Simulation summary

Compound  Space group  System  Method  Remark  Result
diffusion of the pair of substitutional Zr and a vacancy on Si sites along the (211) twin boundary in C11b WSi2  -  -  PBEsol  not checked against measurements  migration barrier (along [1-20]) 3.81 eV; migration barrier (along [21-5]) 3.81 eV; migration barrier in the easiest direction minus the bulk's 2.09 eV
cubic nickel monoaluminide (NiAl)  Pm-3m  vacancy-mediated Be diffusion, substituting for Al, as a complex with a vacant Al site  PBEsol on r2SCAN geometries  not checked against measurements; an upper bound; activation energies built on it missed their lab check  migration barrier (in all three dimensions) 2.03 eV; top of the highest hop in which the guest moves (above the lowest guest-vacancy pair) 1.90 eV
diffusion of the N self-interstitial along the Σ17 (410)[001] symmetric tilt grain boundary in rock-salt TiN  -  -  r2SCAN  not checked against measurements  migration barrier (along [001]) 0.88 eV
cubic boron arsenide  -  Sb(i) migration, path: the lowest for long-range travel, charge +1  r2SCAN  not checked against measurements  migration barrier 3.24 eV; migration volume (positive if pressure raises the barrier) -2.9 Å³; slope of the migration barrier with tensile biaxial strain in the (001) plane (minimum over orientations) -32 meV/%; slope of the migration barrier with tensile biaxial strain in the (001) plane (maximum over orientations) 134 meV/%; slope of the migration barrier with tensile strain under uniaxial stress along [110] (minimum over orientations) -108 meV/%; slope of the migration barrier with tensile strain under uniaxial stress along [110] (maximum over orientations) 131 meV/%
NbSi2  P6222  Cu migration by the vacancy mechanism, on Nb's site, paired with a vacancy of Nb  optB86b-vdW on r2SCAN geometries  not checked against measurements; an upper bound; activation energies built on it missed their lab check  migration barrier (in all three dimensions) 4.29 eV; top of the highest hop in which the guest moves (above the lowest guest-vacancy pair) 3.97 eV
tetragonal Nb4N3  I4/mmm  Cr(i) migration  RPBE on r2SCAN geometries  not checked against measurements  migration barrier (in all three dimensions) 2.37 eV; solution energy at the highest saddle (against bulk Cr) 7.25 eV
cubic rhodium aluminide (RhAl)  Pm-3m  vacancy-mediated Ag diffusion, substituting for Al, as a complex with a vacant Al site  PBEsol on r2SCAN geometries  not checked against measurements; activation energies built on it missed their lab check  migration barrier (in all three dimensions) 2.60 eV; top of the highest hop in which the guest moves (above the lowest guest-vacancy pair) 2.60 eV
orthorhombic iridium monosilicide (IrSi)  Pnma  vacancy-mediated Co diffusion, Si sublattice, paired with V_Si, lattice parameters b < a < c  RPBE on r2SCAN geometries  not checked against measurements; an upper bound; activation energies built on it missed their lab check  migration barrier (along [010]) 0.65 eV; upper bound on the migration barrier (in all three dimensions) 1.53 eV; top of the highest hop in which the guest moves (above the lowest guest-vacancy pair) 0.34 eV
α-cobalt  -  V(Co)-mediated Pt(Co) diffusion, path: the lowest for long-range travel  PBEsol  -  migration barrier 1.20 eV
Mo  Im-3m  Os migration by the vacancy mechanism, on Mo's site, paired with a vacancy of Mo  optB86b-vdW on r2SCAN geometries  not checked against measurements  migration barrier (in all three dimensions) 1.16 eV; top of the highest hop in which the guest moves (above the lowest guest-vacancy pair) 1.16 eV; solute-vacancy binding energy (positive if they attract) 0.35 eV
hexagonal hafnium (Hf)  P63/mmc  vacancy-mediated Ir diffusion, substituting for Hf, as a complex with a vacant Hf site  r2SCAN  not checked against measurements  migration barrier (within the (001) plane) 1.00 eV; upper bound on the migration barrier (in all three dimensions) 1.18 eV; top of the highest hop in which the guest moves (above the lowest guest-vacancy pair) 1.00 eV; solute-vacancy binding energy (positive if they attract) 0.21 eV
cubic hafnium carbide (HfC)  Fm-3m  vacancy-mediated Ni diffusion, substituting for C, as a complex with a vacant C site  PBEsol on r2SCAN geometries  not checked against measurements; activation energies built on it missed their lab check  migration barrier (in all three dimensions) 3.01 eV; top of the highest hop in which the guest moves (above the lowest guest-vacancy pair) 1.26 eV
hexagonal tantalum nitride (TaN)  P-6m2  vacancy-mediated Sn diffusion, substituting for N, as a complex with a vacant N site  RPBE on r2SCAN geometries  not checked against measurements; a structure wasn't relaxed in its final electronic state; activation energies built on it missed their lab check  migration barrier (within the (001) plane) 4.19 eV; upper bound on the migration barrier (in all three dimensions) 5.62 eV; top of the highest hop in which the guest moves (above the lowest guest-vacancy pair) 3.46 eV
diffusion of the Al self-interstitial along the (01-12) twin boundary in corundum Al2O3  -  defect charge +3  r2SCAN  this method missed its lab check; no finite-size charge correction  migration barrier (along [2-1-10]) 2.79 eV; migration barrier (along [01-1-1]) 2.20 eV; migration barrier in the easiest direction minus the bulk's 0.79 eV
hexagonal rhenium (Re)  P63/mmc  vacancy-mediated In diffusion, substituting for Re, as a complex with a vacant Re site  optB86b-vdW on r2SCAN geometries  not checked against measurements  migration barrier (within the (001) plane) 1.87 eV; upper bound on the migration barrier (in all three dimensions) 1.97 eV; top of the highest hop in which the guest moves (above the lowest guest-vacancy pair) 1.02 eV; solute-vacancy binding energy (positive if they attract) 0.47 eV
diffusion of the interstitial N along the (113) twin boundary in C54 TiSi2  -  with a the shortest axis and c the longest  PBEsol  not checked against measurements  migration barrier (along [1-10]) 2.02 eV; migration barrier (in the plane, perpendicular to [1-10]) 2.15 eV; migration barrier in the easiest direction minus the bulk's 1.21 eV; migration barrier in the easiest direction minus the bulk's, plus the segregation energy -0.77 eV
tetragonal copper dialuminide (CuAl2)  I4/mcm  vacancy-mediated Os diffusion, substituting for Al, as a complex with a vacant Al site  r2SCAN  not checked against measurements; activation energies built on it missed their lab check  migration barrier (in all three dimensions) 1.22 eV; top of the highest hop in which the guest moves (above the lowest guest-vacancy pair) 1.22 eV
NbAl3  I4/mmm  W migration by the vacancy mechanism, starting from W on Al's site and a vacancy of Al, whose lowest pair has W moved to Nb's site  PBEsol on r2SCAN geometries  not checked against measurements; an upper bound; activation energies built on it missed their lab check  migration barrier (within the (001) plane) 1.25 eV; upper bound on the migration barrier (in all three dimensions) 1.80 eV; top of the highest hop in which the guest moves (above the lowest guest-vacancy pair) 1.17 eV
cubic titanium carbide (TiC)  Fm-3m  interstitial vanadium diffusion  RPBE on r2SCAN geometries  not checked against measurements  migration barrier (in all three dimensions) 0.91 eV; solution energy at the highest saddle (against bulk V) 7.37 eV
trigonal ditantalum nitride (Ta2N)  P-31m  Na(i) migration  RPBE on r2SCAN geometries  not checked against measurements  migration barrier (within the (001) plane) 0.66 eV; migration barrier (in all three dimensions) 1.14 eV; solution energy at the highest saddle (against bulk Na) 9.40 eV
diffusion of the pair of substitutional P and a vacancy on Si sites along the (103)[010] symmetric tilt grain boundary in C11b MoSi2  -  -  r2SCAN  not checked against measurements  migration barrier (along [010]) 1.80 eV; migration barrier (along [-301]) 2.26 eV; migration barrier in the easiest direction minus the bulk's 0.94 eV; migration barrier in the easiest direction minus the bulk's, plus the segregation energy -0.52 eV
monoclinic gallium oxide  -  V(O)-mediated S(O) diffusion, path: the lowest for long-range travel along one line, charge 0  HSE06  not checked against measurements  migration barrier 3.52 eV
cubic trimolybdenum silicide (Mo3Si)  Pm-3n  Al(i) migration  RPBE on r2SCAN geometries  not checked against measurements; a lower path may be missing  migration barrier (in all three dimensions) 1.44 eV; solution energy at the highest saddle (against bulk Al) 6.97 eV; migration barrier as a true interstitial, never resting on a host atom's site 1.37 eV